DFT results

Formula, Symmetry, Case, Functional, Remark, Activation energy for net-transport (not tracer) diffusion of Al along the b axis at 300 °C [eV], "Base-10 logarithm of the net-transport diffusion coefficient of aluminum along [010], as distinct from its tracer value, in cm²/s at 100 °C", "Base-10 logarithm of the net-transport diffusion coefficient of aluminum along [010], as distinct from its tracer value, in cm²/s at 300 °C", "Base-10 logarithm of the net-transport diffusion coefficient of aluminum along [010], as distinct from its tracer value, in cm²/s at 400 °C"
Al8Mo3, C2/m, "0.2 at.% excess Mo, cell with β = 101°", RPBE + transition-state theory with r²SCAN vibrations, the same calculation in r2SCAN missed its lab check on diffusion in compounds; a lower path may exist, 2.17, -31.5, -21.3, -18.5